derived from the study of a defect (r2SCAN, against HSE06's band edges), and from the study of self-trapping (r2SCAN, with the carrier's self-interaction removed) run on Al2Ge2O7 in C2/c finished: energy to replace an electron hole with H⁺ = -1.29 eV
derived from the study of a defect (r2SCAN, against HSE06's band edges), and from the study of self-trapping (r2SCAN, with the carrier's self-interaction removed) run on barium erbium niobate in I4/m finished: energy to replace an electron hole with H⁺ = -1.07 eV
derived from the study of a defect (r2SCAN, against HSE06's band edges), and from the study of self-trapping (r2SCAN, with the carrier's self-interaction removed) run on ErKSi2O6 in C2/c finished: energy to replace an electron hole with H⁺ = -1.22 eV
derived from the study of a defect (r2SCAN, against HSE06's band edges), and from the study of self-trapping (r2SCAN, with the carrier's self-interaction removed) run on beta-trilithium tantalate in C2/c finished: energy to replace an electron hole with H⁺ = -1.29 eV
derived from the study of a defect (r2SCAN, against HSE06's band edges), and from the study of self-trapping (r2SCAN, with the carrier's self-interaction removed) run on LiGaZrSn2Ta2O13 in C2221, interstitial H finished: energy to replace an electron hole with H⁺ = -1.87 eV
derived from the study of a defect (r2SCAN, against HSE06's band edges), and from the study of self-trapping (r2SCAN, with the carrier's self-interaction removed) run on disodium metasilicate in Cmc21 finished: energy to replace an electron hole with H⁺ = -0.60 eV
derived from the study of a defect (r2SCAN, against HSE06's band edges), and from the study of self-trapping (r2SCAN, with the carrier's self-interaction removed) run on CaY2O4 in Fd-3m finished: energy to replace an electron hole with H⁺ = -1.27 eV
derived from the study of a defect (r2SCAN, against HSE06's band edges), and from the study of self-trapping (r2SCAN, with the carrier's self-interaction removed) run on calcite CaCO3 in R-3c finished: energy to replace an electron hole with H⁺ = -0.53 eV